Calculated properties

Calculations on hexagonal Ba5 Br1 O15 Re3 (P6$_{3}$cm) with r2SCAN yield an electronic part of the relative permittivity (ε$_{el}$) of 3.64, an ionic dielectric constant of 7.48, a refractive index of 1.91, a birefringence of 0.060, a R (below E$_{g}$) of 0.098 and an electronic polarisability of 46.0 Å³ per formula unit.

Calculations on tetragonal ordered Ga$_{0.75}$Al$_{0.25}$P (I-42m) with r2SCAN (remark: signs depend on the cell's orientation) yield a linear electro-optic coefficient r$_{63}$ of 1.28 pm/V and a linear electro-optic coefficient r$_{41}$ of 1.26 pm/V.

Calculations on tetragonal Ge1 Mg1 Mn1 (P4/nmm) with r2SCAN yield an average linear coefficient of thermal expansion (CTE) at 100 K of 10.2 ×10⁻⁶ K⁻¹, an average linear coefficient of thermal expansion (CTE) at 200 K of 15.1 ×10⁻⁶ K⁻¹, an average linear coefficient of thermal expansion (CTE) at 300 K of 16.4 ×10⁻⁶ K⁻¹, an average linear coefficient of thermal expansion (CTE) at 400 K of 16.9 ×10⁻⁶ K⁻¹, an average linear coefficient of thermal expansion (CTE) at 500 K of 17.1 ×10⁻⁶ K⁻¹ and an average linear coefficient of thermal expansion (CTE) at 700 K of 17.2 ×10⁻⁶ K⁻¹.

With r2SCAN, we obtain for Na2BeSe2 (Ibam) a vibrational contribution to the free energy at 50 K of 36 meV/atom, a vibrational contribution to the free energy at 100 K of 32 meV/atom, a vibrational contribution to the free energy at 200 K of 13 meV/atom, a vibrational contribution to the free energy at 298 K of -16 meV/atom, a vibrational contribution to the free energy at 600 K of -147 meV/atom and a vibrational contribution to the free energy at 1000 K of -379 meV/atom.

Calculations on silicon clathrate VIII with r2SCAN (remark: signs depend on the cell's orientation) yield an electronic part of the linear electro-optic coefficient r$_{41}$ of 0.65 pm/V.

Calculations on orthorhombic ordered InAs$_{0.25}$P$_{0.75}$ (Amm2) with r2SCAN + SOC (remark: The undoped crystal's own electrons and holes change the coefficient by 10 μV/K or more up to 10¹⁸ per cm³ at 900 K, and the second set's often at heavier doping and lower temperature too. Those values hang on the gap, and on giving electrons and holes the same relaxation time. r2SCAN usually makes a gap too narrow. HSE06 gives these bands a gap of 1.06 eV) yield a S (undoped, τ ∝ 1/DOS, 600 K) of -611 μV K⁻¹ and a S (undoped, τ ∝ 1/DOS, 900 K) of -394 μV K⁻¹.

Calculations on hexagonal Ag1 Lu1 Si1 (P-62m) with r2SCAN yield a Tc with μ* = 0.10 of 0.00 K and a Tc with μ* = 0.16 of 0.00 K.

Calculations on p-type transport in cubic Cu1 F6 Nb1 (Fm-3m) with HSE06 + SOC yield a max. power factor/τ (T = 300 K) of 35 ×10¹⁰ W/(m K² s), a max. power factor/τ (T = 600 K) of 32 ×10¹⁰ W/(m K² s) and a max. power factor/τ (T = 900 K) of 26 ×10¹⁰ W/(m K² s).